First-principles data

A sheet of CdMgCl4 (+0.8% biaxial strain in its plane) was studied in HSE06, where its IP equals 8.94 eV.